Computed values

tetragonal Tb5Tl3 (space group I4/mcm, No. 140), (100) surface, top layer Tb, then Tl by DFT (r2SCAN) -> surface energy 1.22 J/m²
V3GeC (space group Cmcm), dilute O solute on C's site by DFT (r2SCAN) -> heat of solution at saturation 0.95 eV, change of volume -0.5 Å³ per solute atom
BaZn3(BO3)2F2 (space group P-3), neutral O vacancy, O-rich by DFT (r2SCAN) -> unrelaxed formation energy 6.30 eV, change of net moment 0.0 μB
monoclinic Sc3NiSi3 (space group C2/m, No. 12), neutral V_Sc defect, site 4i at 0.24 0 0.23, Sc-rich by DFT (r2SCAN) -> formation energy 3.41 eV
BiScO3 (space group C2/c), Cl on O's site, site 8f at 0.16 0.46 0.37, in the growth that favours it most by r2SCAN with HSE06 band edges -> formation energy with Fermi level in mid gap 1.63 eV
ZrSiO4 (space group I41/amd), F on O's site next to N on O's site by PBE0 -> transition level above valence band (+2/+1) 1.51 eV, transition level above valence band (+1/0) 2.48 eV
Co2Mn0.75Zr0.25Sn (space group Fm-3m, No. 225), disordered solid solution by DFT (r2SCAN) -> mixing energy 24.5 meV/atom, interaction parameter 0.523 eV per shared site, net spin moment 1.07 μB/atom, density 9.08 g/cm³, volume above Vegard's law 0.4 %
orthorhombic Pd3S (space group Cmcm, No. 63), dilute Ni impurity by DFT (r2SCAN) (remark: it replaces Pd) -> heat of solution at saturation 0.25 eV, change of volume -4.6 Å³ per solute atom
tetragonal Ca2Mg2GeSi (space group P4mm, No. 99), V_Mg defect, in the growth that favours it most by r2SCAN with HSE06 band edges -> formation energy with Fermi level at valence band top (charge 0) 1.76 eV, formation energy with Fermi level at valence band top (charge -1) 1.77 eV, formation energy with Fermi level at valence band top (charge -2) 1.82 eV
beta-gallium selenide, P_Se defect, in the growth that favours it most by r2SCAN+rVV10 with HSE06 band edges -> formation energy with Fermi level in mid gap 0.61 eV
cation-ordered rock salt lithium orthoniobate, Nb_Li defect by hybrid DFT (HSE06) -> emission width at 300 K (hole capture at charge +3) 0.76 eV
cubic Sr6In2N (space group Fm-3m, No. 225), (100) surface, top layer Sr, then 2 In by DFT (r2SCAN) -> work function 2.60 eV
GaAs (gallium arsenide), diffusion of interstitial chlorine, singly negative by DFT (r2SCAN) -> migration barrier (in all three dimensions) 0.84 eV
orthorhombic CdAsP (space group I2_12_12_1, No. 24), V_As defect by DD-RSH-CAM -> transition level above valence band (+1/0) 1.14 eV, transition level below conduction band (+1/0) 0.01 eV
tetragonal La4AsSe3 (space group I4/mmm, No. 139), (101) surface, top layer half a plane of LaSe, then LaSe and LaAs by r2SCAN+rVV10 -> outer atoms move out from slab middle (Se) 0.08 Å, outer atoms move out from slab middle (La) -0.24 Å
rutile (titanium dioxide), F_O–V_Ti pair by hybrid DFT (HSE06) (remark: sensitive to the host's soft mode; F_O–v_Ti(+2) can rearrange into a lower defect; the host may rearrange around F_O–v_Ti(+2); a lower state of F_O–v_Ti(+2) may be missing; F_O–v_Ti can rearrange into a lower defect; shallow levels aren't counted) -> highest stable charge 2 e
cubic CaF2 (calcium fluoride) (space group Fm-3m, No. 225), diffusion of interstitial helium, fluorite-type, net charge 0 by hybrid DFT (HSE06) -> migration barrier (in all three dimensions) 1.52 eV
cubic Ti2C (dititanium carbide) (space group Fd-3m, No. 227), dilute Si impurity by DFT (r2SCAN) (remark: it replaces C) -> heat of solution at saturation 3.22 eV, change of volume 10.6 Å³ per solute atom, strongest binding with a neighbouring vacancy 0.31 eV
black phosphorus by r2SCAN+rVV10 with HSE06 band edges -> p type limit above valence band -1.47 eV, n type limit below conduction band -0.95 eV
ZnSnSbAs (space group Cc), Nb on Sn's site by r2SCAN+rVV10 with HSE06 band edges -> transition level above valence band (0/-1) 0.33 eV, transition level below conduction band (0/-1) 0.19 eV
orthorhombic Sc2TeS2 (space group Immm, No. 71), F_Te defect, in the growth that favours it most by r2SCAN+rVV10 with HSE06 band edges (remark: further charges may be stable) -> formation energy with Fermi level in mid gap 1.16 eV
monoclinic Ba2Ti13O22 (space group P2_1, No. 4), neutral V_Ba defect, site 2a at 0.08 0 0.08, Ba-rich by r2SCAN+U -> formation energy 3.97 eV
cubic BaPtGa (space group P2_13, No. 198), (111) surface, top layer 3 Ba, then 3 Pt and, on the other side, top layer 3 Ga, then Pt by DFT (r2SCAN) -> mean surface energy 0.80 J/m², mean tensile surface stress averaged over directions 0.4 N/m
tetragonal SrMgAu2Ga (space group I-4m2, No. 119), (001) surface, top layer half a plane of Sr, then Au by DFT (r2SCAN) -> work function 2.08 eV